DFT results

Q: What does r²SCAN give for Cr3Cu2SbSe8 [R-3m] (spins parallel)?
A: The net magnetic moment μ is 0.6 μB/atom.

Task: estimate the rev-vdW-DF2 result for VHfS2Se2 [C2/m].
Answer: net magnetic moment μ 0.2 μB/atom

Q: What does GGA-PBEsol give for Cl6InKTiTl [R3] (-1% biaxial strain in the (11-20) plane)?
A: The net magnetic moment μ is 0.1 μB/atom.

Q: What does r²SCAN give for Fe3Co2Pt6Ni [Amm2]?
A: The net magnetic moment μ is 1.4 μB/atom.

Task: estimate the GGA-PBEsol result for Co5Si [Cmmm] (on the lattice of Co5Ge).
Answer: net magnetic moment μ 1.0 μB/atom

Task: estimate the MGGAC result for ordered FeS0.25Te0.75 [P4mm].
Answer: net magnetic moment μ 1.3 μB/atom

Task: estimate the HSE result for Ag2CrCu2Te4 [C2/m] (on the lattice of Na2Cu2CrTe4).
Answer: net magnetic moment μ 0.3 μB/atom

Q: What does r²SCAN give for CoO6TiY2 [R-3]?
A: The net magnetic moment μ is 0.3 μB/atom.

Q: What does LDA+U give for tetragonal strontium nickel tungstate?
A: The net magnetic moment μ is 0.2 μB/atom.

Task: estimate the r²SCAN result for Au4Cd3Mn [I4/mmm] (on the lattice of MnAu4Zn3).
Answer: net magnetic moment μ 0.5 μB/atom

Task: estimate the HSE result for BaCrNbO6Sr [F-43m] (spins ferromagnetic).
Answer: net magnetic moment μ 0.3 μB/atom

Q: What does GGA-PBEsol give for Al4CoFeO8 [F-43m] (remark: not the ground state)?
A: The net magnetic moment μ is 0.5 μB/atom.

Task: estimate the mTASK result for Fe2Pd7Pt3 [C2/m].
Answer: net magnetic moment μ 0.8 μB/atom

Q: What does rev-vdW-DF2 give for ordered FeW0.5Mo0.5S4 [Imm2]?
A: The net magnetic moment μ is 0.2 μB/atom.

Task: estimate the GGA-PBEsol result for Co2FeNi3 [P4/mmm].
Answer: net magnetic moment μ 1.3 μB/atom

Task: estimate the DFT-LDA result for N2SbU2 [P-3m1].
Answer: net magnetic moment μ 0.2 μB/atom

Task: estimate the GGA-PBEsol result for Co2Mg3Y [P6/mmm].
Answer: net magnetic moment μ 0.2 μB/atom

Task: estimate the PBEsol+SOC result for ordered Ta0.5Nb0.5Co2 [P-3m1].
Answer: net magnetic moment μ 0.4 μB/atom

Task: estimate the r²SCAN result for Ba3Co2O6 [I4/mmm].
Answer: net magnetic moment μ 0.0 μB/atom

Q: What does r²SCAN give for Co5NbNiTi [Pmm2] (remark: doubtful)?
A: The net magnetic moment μ is 0.4 μB/atom.

Q: What does GGA-PBEsol give for FeNi3 [Pmmm]?
A: The net magnetic moment μ is 1.1 μB/atom.
As measured, Fe0.25Ni0.75 (Pm-3m) has a saturation moment per atom of 1.22 μB (single crystal, 300 K, atomically ordered, volume magnetization).

Q: What does GGA-PBEsol give for Al4Co3 [I4/mmm]?
A: The net magnetic moment μ is 0.3 μB/atom.

Q: What does HSE give for MoPt3 [Pm-3m] (+0.75% biaxial strain in the (001) plane)?
A: The net magnetic moment μ is 0.6 μB/atom.

Task: estimate the BEEF-vdW result for CrF6Pb [R-3m].
Answer: net magnetic moment μ 0.2 μB/atom